DFT results

Formula, Space group, Case, expt., Functional, Computed band-gap energy [eV]
ordered W₀.₅Mo₀.₅O₃, No. 11, (001) in-plane biaxial strain of +1.5%, -, HSE06@PBE, 2.9
MgScS2I, I-4m2, -, -, GGA-PBEsol, 2.0
ordered Sn₀.₂₅Ge₀.₅Si₀.₂₅O₂, No. 12, (001) in-plane biaxial strain of -3%, -, PBE0@PBE, 5.5
Cl₃La₂N, No. 72, "+1% (001) biaxial strain, out-of-plane dimension fixed", -, HSE06@PBE, 4.8
ordered Ga₀.₈₇₅Al₀.₁₂₅P, No. 156, (0001) in-plane biaxial strain of -3%, -, HSE06@PBE, 1.9
FeZn13, C2/m, -, -, LDA, 0.0
HfO₄Ta, No. 166, -, -, TPSS, 0.0
zinc-blende cadmium(II) sulfide, No. 216, -, "band gap = 2.42 eV (sphalerite, 298 K)", GW (G₀W₀@PBE), 1.8